Calculated properties

Formula, Symmetry, Case, Theory, Remark, Result
orthorhombic YPtSi, Pnma, "(100) surface, half a layer of Y termination above Si, Pt, Pt, Si and 2 Y", DFT (r2SCAN), -, average surface stress (fxx + fyy)/2 (positive in tension) 1.4 N/m
double perovskite La2CoIrO6, -, "(11-3) surface, O termination above 3 O", DFT (r2SCAN), -, outward displacement of the outermost O atoms relative to the slab centre -0.17 Å
monoclinic ZnZrNb2O8, P2, "F replacing O (F_O), atomic position 2e: 0.28, 0.8, 0.81", hybrid DFT (HSE06), -, transition level ε(-/+) measured from the VBM 4.13 eV; transition level ε(-/+) measured down from the CBM 0.73 eV
monoclinic BiMgVO5, P21/c, "vacant O site (Va_O), atomic position 4e: 0.24, 0.03, 0.98", r2SCAN with HSE06 band edges, further charges may be stable, emission FWHM at 300 K for hole capture in charge state 0 0.60 eV
MgCd3Se4, P-43m, "(100) surface, ending in half a plane of Cd over 2 Se", r2SCAN+rVV10, -, outward displacement of the outermost Cd atoms relative to the slab centre -1.34 Å
tetragonal SrAl4, I4/mmm, Si at infinite dilution, DFT (r2SCAN), it replaces Al; with a chemical potential of -0.2 eV for the replaced atom, solution enthalpy referenced to the pure solute element -0.16 eV
monoclinic MnTaO4, P2/c, "(011) surface, O termination above Mn", r2SCAN+U, -, local moment on the manganese atoms nearest the surface 3.19 μ_B
YInO3, P63cm, "(11-20) surface, ending in O over 2 O, 3 In, 2 O, O and Y6O6", DFT (r2SCAN), -, outward displacement of the outermost O atoms relative to the slab centre -0.06 Å
defect-spinel Al2S3, -, "vacant Al site (Va_Al), atomic position 8e: 0, 0.25, 0.2", r2SCAN with HSE06 band edges, further charges may be stable, transition level ε(+/3+) measured from the VBM 0.20 eV; transition level ε(+/3+) measured down from the CBM 2.38 eV; transition level ε(2-/+) measured from the VBM 0.79 eV; transition level ε(2-/+) measured down from the CBM 1.79 eV; transition level ε(3-/2-) measured from the VBM 1.07 eV; transition level ε(3-/2-) measured down from the CBM 1.52 eV
Mg2Ga2SeS4, P-3m1, "N on S's site, site 2d at 1/3 2/3 0.4, in the growth that favours it most", r2SCAN+rVV10 with HSE06 band edges, -, formation energy for EF in the middle of the band gap 1.54 eV
rhombohedral MnPtF6, R-3, "(01-12) surface, F termination above 2 F, from the bulk band edges", r2SCAN+U, -, valence band maximum below the vacuum level 8.2 eV
orthorhombic AgInSbS4, Imma, "(103) surface, 3 S termination above S and, on the other side, Sb termination above 3 S", DFT (r2SCAN), -, average surface energy 0.32 J/m²; average isotropic surface stress (positive = tensile) 0.2 N/m